Calculated properties

GGA-PBEsol predicts that randomly placed Sn atoms on Ir sites in Ir [Fm-3m] (5.8 per 100 lattice sites) has a crystallographic density D_x of 21.7 g/cm³ and a relative volume difference from the pristine crystal with the same number of sites (uncertain by 0.5 percentage points or more) of 2.1 %.
GGA-PBEsol gives randomly distributed substitutional Ag on Al sites in Al3Sc (scandium trialuminide) [No. 221] (5.8 defects per 100 lattice sites, i.e. 8% of the Al sublattice) a crystallographic density D_x of 3.53 g/cm³ and a relative volume difference from the pristine crystal with the same number of sites (uncertain by 0.5 percentage points or more) of 0.3 %.